Simulation summary

Within rev-vdW-DF2//r2SCAN+rVV10, MoCl5 adsorbed on a full inhibitor layer of benzoic acid (bound by PhCOOH → C7H5O2* + ½ H2; 2.0 per nm²) on clean molybdenum (110) surface (cell footprint 1.54 nm²) (remark: not checked against measurements) is found to have a molecular adsorption energy (negative if bound) of -1.95 eV.

Bis(cyclopentadienyl)ruthenium adsorbed on W(110), with half a layer of O in threefold hollows (2×1) (1.13 nm² cell) was studied in transition-state theory on rev-vdW-DF2//r2SCAN+rVV10 (remark: not checked against measurements), where its Arrhenius parameter Ea of molecular desorption at 250 °C equals 0.51 eV, its log10(k_des/s⁻¹) for molecular desorption at 150 °C equals 10.0, its log10(k_des/s⁻¹) for molecular desorption at 250 °C equals 11.2, its log10(k_des/s⁻¹) for molecular desorption at 350 °C equals 11.9 and its log10(k_des/s⁻¹) for molecular desorption at 450 °C equals 12.5.

Within HSE06-D3(BJ)//r2SCAN+rVV10, the reaction SiH3Cl → SiH3* + Cl* (opening one of the surface's Si-Ge bonds) on Si0.5Ge0.5(100)-(2×1):Cl (1 Cl per dimer atom) (cell footprint 1.22 nm²) (remark: not checked against measurements; one random arrangement of the alloy) is found to have an energy change of reaction from isolated reactants to adsorbed products of 0.98 eV.

The reaction N-H* + HfCp(NMe2)3 → N-Hf(C5H5)(NMe2)2* + HNMe2 (HfCp(NMe2)3 = (cyclopentadienyl)tris(dimethylamido)hafnium) on 2×1 reconstruction of Si(100) with one NH2 and one H coadsorbed on each dimer and NH2 at the same end of every dimer in a row (lateral cell area 1.18 nm², under 10 Pa of gas) was studied in transition-state theory on rev-vdW-DF2//r2SCAN+rVV10 (remark: this method missed its lab check on sticking probabilities), where its lg(r_net / s⁻¹) per site, competing pathways excluded, T = 150 °C equals -3.8, its lg(r_net / s⁻¹) per site, competing pathways excluded, T = 250 °C equals -4.0, its lg(r_net / s⁻¹) per site, competing pathways excluded, T = 350 °C equals -4.2 and its lg(r_net / s⁻¹) per site, competing pathways excluded, T = 450 °C equals -4.3.

H2 adsorbed on a full inhibitor layer of butyltrihydroxysilane (bound by Si(nBu)(OH)3 → SiC4H11O3* + ½ H2; 5.6 per nm²) on bare TiN(100) (1.78 nm² cell) was studied in r2SCAN+rVV10, where its adsorption-induced dipole moment per cell, positive if its positive end points away from the surface equals 0.00 e Å, its ΔWF upon adsorption equals -0.01 eV, its ZPVE contribution to the adsorption energy equals 0.03 eV and its entropy of adsorption in the harmonic approximation at 250 °C and 1 bar equals -48 J/(mol K).

Within transition-state theory on HSE06-D3(BJ)//r2SCAN+rVV10, the reaction CoCp2 → Co(C5H5)* + C5H5* (CoCp2 = bis(cyclopentadienyl)cobalt) on a-HfO2 (6.7 OH/nm²) (lateral cell area 1.19 nm², under 10 Pa of gas) (remark: r2SCAN+rVV10 missed its lab check on sticking probabilities; a lower path may exist; a spin crossing wasn't calculated; a structure isn't fully relaxed; its electronic state is in doubt; one patch of a glass that a learned potential made; the path was followed in a higher electronic state; the product can fall back, so it assumes a further step that takes 1 s; the saddle covers only part of the step; with estimated vibrations) is found to have a lg(r_net / s⁻¹) per site, competing pathways excluded, T = 150 °C of -8.1, a lg(r_net / s⁻¹) per site, competing pathways excluded, T = 250 °C of -8.2, a lg(r_net / s⁻¹) per site, competing pathways excluded, T = 350 °C of -9.0 and a lg(r_net / s⁻¹) per site, competing pathways excluded, T = 450 °C of -9.6.

The reaction Si-H* + Hf(MeCp)2Me(OMe) → Si-Hf(MeCp)2(OMe)* + CH4 (Hf(MeCp)2Me(OMe) = methoxo(methyl)bis(methylcyclopentadienyl)hafnium) on (0001)-oriented 4H-SiC whose topmost Si atoms each carry one chemisorbed H (cell footprint 0.98 nm²) was studied in r2SCAN+rVV10 (remark: on the hexagonally stacked one of this polytype's two terraces), where its final-state (FS) bond length of the new Hf–Si bond equals 3.33 Å.

Within transition-state theory on r2SCAN+rVV10, tris(tert-butoxy)(hydroxy)silane adsorbed on a full inhibitor layer of (dimethylamino)trimethylsilane (bound by SiMe3(NMe2) + H* → SiC3H9* + C2H7N; 2.8 per nm²), less one molecule per cell, on amorphous SiO2 with 4.1 OH per nm² (1.45 nm² cell) (remark: not checked against measurements; one patch of a glass that a learned potential made; the slab has a lower form; with estimated vibrations) is found to have an Arrhenius parameter Ea of molecular desorption at 250 °C of 0.82 eV, a log10(ν_des / s⁻¹) for desorption of the intact molecule at 250 °C of 19.7, a log10(k_des/s⁻¹) for molecular desorption at 150 °C of 9.9, a log10(k_des/s⁻¹) for molecular desorption at 250 °C of 11.8 and a log10(k_des/s⁻¹) for molecular desorption at 350 °C of 13.0.

Tetrakis(dimethylamido)hafnium adsorbed on a full inhibitor layer of aniline (bound by aniline → C6H6N* + ½ H2; 3.9 per nm²) on clean copper (100) surface (cell footprint 1.01 nm²) was studied in optB88-vdW//r2SCAN+rVV10 (remark: not checked against measurements), where its molecular adsorption energy (negative if bound) equals -1.03 eV.

Within transition-state theory on HSE06-D3(BJ)//r2SCAN+rVV10, the reaction F* + Hf(OtBu)4 → OtBu* + HfF(OtBu)3 (Hf(OtBu)4 = tetrakis(tert-butoxo)hafnium) on amorphous Si3N4 functionalized with fluorine at 4.3 atoms/nm² and NH at 4.3 groups/nm² (lateral cell area 1.16 nm², under 10 Pa of gas) (remark: r2SCAN+rVV10 missed its lab check on sticking probabilities; crowded by its periodic images; its edge-sharing tetrahedra may be unusually reactive; one patch of a glass that a learned potential made; the slab has a lower form; with estimated vibrations) is found to have a log10 of the rate constant from the adsorbed state in s⁻¹ at 250 °C of -1.3.

Within transition-state theory on optB88-vdW//r2SCAN+rVV10, the reaction MoCl5 → MoCl4* + Cl* on bare cubic-phase TaN(100) with a distortion (lateral cell area 1.54 nm², under 10 Pa of gas) (remark: r2SCAN+rVV10 missed its lab check on sticking probabilities; a structure isn't fully relaxed; from a constrained structure, not a true saddle; includes a rearrangement of the surface; its electronic state is in doubt; the ideal slab's distortion is peculiar to this cell; with estimated vibrations) is found to have a log10 of the one-way (forward) rate per site in s⁻¹ at 250 °C, with no reverse reaction of 4.1.

Within r2SCAN+rVV10, tricarbonyl(trimethylenemethane)ruthenium adsorbed on a full inhibitor layer of butanethiol (bound by BuSH → C4H9S* + H*; 4.4 per nm²) on bare NiSi(010), in the setting Pnma, whose b is the shortest axis (1.13 nm² cell) (remark: not checked against measurements; the slab has a lower form) is found to have a molecular adsorption energy (negative if bound) of -0.59 eV.

H2 adsorbed on O-Ru(C5H5)*-bearing amorphous Ta2O5 (4.7 OH per nm²) from O-H* + Ru(C5H5)2 → O-Ru(C5H5)* + C5H6 (cell footprint 1.27 nm²) was studied in r2SCAN+rVV10 (remark: a bond of the adsorbed molecule is much longer than in the gas; one patch of a glass that a learned potential made; the reference surface relaxed to a lower form; the slab has a lower form), where its nearest-neighbor distance from the molecule's H to surface Ru equals 1.70 Å, its maximum H–H bond elongation in the adsorbed molecule relative to the free molecule equals 21 % and its net QTAIM (Bader) charge of the adsorbed species equals -0.08 e.

MoCl5 adsorbed on a full inhibitor layer of aniline (bound by aniline → C6H6N* + ½ H2; 3.3 per nm²) on bare Ru(10-10) (0.92 nm² cell) was studied in transition-state theory on rev-vdW-DF2//r2SCAN+rVV10 (remark: not checked against measurements; each molecule is taken to wait as the bound ion; its electronic state is in doubt; r2SCAN+rVV10's magnetism here may be an artefact; the adsorbed precursor is ionized, so this holds only at about one per cell; with estimated vibrations), where its Arrhenius parameter Ea of molecular desorption at 400 °C equals 1.52 eV, its log10(k_des/s⁻¹) for molecular desorption at 250 °C equals 2.2, its log10(k_des/s⁻¹) for molecular desorption at 400 °C equals 5.5 and its log10(k_des/s⁻¹) for molecular desorption at 550 °C equals 7.5.

Within optB88-vdW//r2SCAN+rVV10, the reaction O-H* + MoF6 → O-MoF5* + HF (with that O pulled off the surface in the product's settled form) on hydroxylated wurtzite ZnO(0001), with 5.6 bridging OH per nm² (1.08 nm² cell) (remark: not checked against measurements; the polar slab has an unscreened field) is found to have an energy change of reaction from isolated reactants to adsorbed products of -2.43 eV, an E(separated products) − E(separated reactants) of -1.86 eV, a net reaction energy with reactants and products at infinite separation and the surface annealed of -2.09 eV and a gaseous product desorption energy of 0.57 eV.

The reaction Ru(PhEt)(Et-chd) → Ru(PhEt)* + Et-chd (Ru(PhEt)(Et-chd) = (1-ethyl-1,4-cyclohexadiene)(ethylbenzene)ruthenium) on Al2O3 (amorphous, 7.2 surface F per nm²) (lateral cell area 1.11 nm², under 10 Pa of gas) was studied in transition-state theory on ωB97M-V//r2SCAN+rVV10 (remark: r2SCAN+rVV10 missed its lab check on sticking probabilities; a higher saddle may lie on the way; a lower path may exist; crowded by its periodic images; one patch of a glass that a learned potential made; the saddle may be that of another motion; the slab has a lower form), where its lg(r_net / s⁻¹) per site, competing pathways excluded, T = 150 °C equals -10.3, its lg(r_net / s⁻¹) per site, competing pathways excluded, T = 250 °C equals -6.6, its lg(r_net / s⁻¹) per site, competing pathways excluded, T = 350 °C equals -5.4 and its lg(r_net / s⁻¹) per site, competing pathways excluded, T = 450 °C equals -4.6.

MoF6 adsorbed on a-InGaZnO4 (6.9 OH/nm²) (cell footprint 1.16 nm²) was studied in r2SCAN+rVV10 (remark: not checked against measurements; a lower, reacted state exists; includes a rearrangement of the surface; one patch of a glass that a learned potential made; the slab has a lower form), where its molecular adsorption energy (negative if bound) equals -2.34 eV.

Within transition-state theory on rev-vdW-DF2//r2SCAN+rVV10, the reaction [C4H9S]* + HfCl4 → Cl* + [C4H9S]HfCl3 at a full inhibitor layer of butanethiol (bound by BuSH → C4H9S* + ½ H2; 7.0 per nm²), less one molecule per cell, on clean rhodium (111) surface (lateral cell area 0.99 nm², under 10 Pa of gas) (remark: not checked against measurements; a higher saddle may lie on the way; from a constrained structure, not a true saddle; its electronic state is in doubt; r2SCAN+rVV10's magnetism here may be an artefact; the reference layer relaxed to a lower form; the separated products may be too high; with estimated vibrations) is found to have a lg(r_net / s⁻¹) per site, competing pathways excluded, T = 150 °C of -31.9, a lg(r_net / s⁻¹) per site, competing pathways excluded, T = 250 °C of -25.9 and a lg(r_net / s⁻¹) per site, competing pathways excluded, T = 350 °C of -21.8.

The reaction O-H* + RuCpEt(CO)2 → O-RuEt(CO)2* + CpH (RuCpEt(CO)2 = dicarbonyl(cyclopentadienyl)(ethyl)ruthenium) on wurtzite CoO(0001) with 5.7 bridging OH per nm² (a model of native cobalt oxide) (lateral cell area 1.40 nm², under 10 Pa of gas) was studied in transition-state theory on r2SCAN+rVV10 (remark: this method missed its lab check on sticking probabilities), where its Arrhenius activation energy of the surface reaction starting from the adsorbed state at 250 °C equals 1.21 eV, its lg(A/s⁻¹) for the forward reaction of the adsorbed reactant, T = 250 °C equals 11.9, its log10 of the rate constant from the adsorbed state in s⁻¹ at 250 °C equals 0.2, its lg(k_rev/s⁻¹), T = 250 °C equals 7.0 and its log10 of the reactive sticking probability at 250 °C equals -10.1.

The reaction O-H* + MoO2Cl2 → O-MoO2Cl* + HCl at a full inhibitor layer of ethanol (bound by EtOH + OH* → C2H5O* + H2O; 3.4 per nm²) on amorphous MoO3 slab with a surface OH density of 4.1 per nm², modeling the native oxide on molybdenum (cell footprint 1.46 nm²) was studied in rev-vdW-DF2//r2SCAN+rVV10 (remark: not checked against measurements; one patch of a glass that a learned potential made), where its energy change of reaction from isolated reactants to adsorbed products equals 0.14 eV.

Within transition-state theory on rev-vdW-DF2//r2SCAN+rVV10, the reaction CoCp2 → C10H9Co* + H* (by C-H scission; CoCp2 = bis(cyclopentadienyl)cobalt) at a full inhibitor layer of acetic acid (bound by AcOH → C2H3O2* + ½ H2; 6.8 per nm²), less one molecule per cell, on clean cobalt (0001) surface (lateral cell area 1.47 nm², under 10 Pa of gas) (remark: not checked against measurements; the inhibitors move aside, over an unknown barrier; with estimated vibrations) is found to have a lg(k_rev/s⁻¹), T = 250 °C of 8.8 and a log10 of the reactive sticking probability at 250 °C of -9.2.